Simulation summary

compound & symmetry & case & functional & remark & highest optical phonon frequency at Γ [cm⁻¹] \\
\hline
F$_2$Rb & I4/mmm, tetragonal & uniaxially strained by +1% along [100] & r²SCAN & without LO-TO splitting & 419 \\
AgSi$_3$Sr & I4mm, tetragonal & biaxially strained by +1.2% in the (110) plane & GGA-PBEsol & without LO-TO splitting & 346 \\
Zn2HgSe3 & I212121 & - & MACE-MPA-0 (machine-learned potential) & without LO-TO splitting & 196 \\
Hg3WN4 & I-42m & - & PET-MAD-S 1.6 (machine-learned potential) & without LO-TO splitting & 848 \\